Calculated properties

Calculations on Ca2Ag5Al5 [Amm2, No. 38] with r²SCAN yield a mean Ca Bader volume of 15.8 Å3, a mean Ag Bader volume of 28.2 Å3 and a mean Al Bader volume of 14.1 Å3.
With r²SCAN, we obtain for Pb2YSbO6 [C2/c, No. 15] a mean Pb Bader volume of 21.1 Å3, a mean Y Bader volume of 12.1 Å3, a mean Sb Bader volume of 8.8 Å3 and a mean O Bader volume of 13.6 Å3.
With r²SCAN+rVV10, we obtain for K2LaBiS4 [P2/m, No. 10] a mean K Bader volume of 21.1 Å3, a mean La Bader volume of 21.2 Å3, a mean Bi Bader volume of 22.6 Å3 and a mean S Bader volume of 33.9 Å3.
Calculations on PrMoO4Cl [P2_1/c, No. 14] with r²SCAN yield a mean Pr Bader volume of 17.2 Å3, a mean Mo Bader volume of 9.8 Å3, a mean O Bader volume of 14.1 Å3 and a mean Cl Bader volume of 27.4 Å3.
With r²SCAN, we obtain for FeNiRhGa [F-43m, No. 216] a mean Fe Bader volume of 10.4 Å3, a mean Ni Bader volume of 12.0 Å3, a mean Rh Bader volume of 16.6 Å3 and a mean Ga Bader volume of 11.6 Å3.
Calculations on SrCaMg2 [P4/mmm, No. 123] with r²SCAN yield a mean Sr Bader volume of 25.5 Å3, a mean Ca Bader volume of 18.7 Å3 and a mean Mg Bader volume of 46.2 Å3.
With r²SCAN, we obtain for Mg2Al4Si5O18 [P1, No. 1] a mean Mg Bader volume of 4.8 Å3, a mean Al Bader volume of 3.5 Å3, a mean Si Bader volume of 2.8 Å3 and a mean O Bader volume of 17.4 Å3.
Calculations on SrLaAuO3 [Cmcm] with r²SCAN yield a mean Sr Bader volume of 19.0 Å3, a mean La Bader volume of 18.7 Å3, a mean Au Bader volume of 27.2 Å3 and a mean O Bader volume of 16.5 Å3.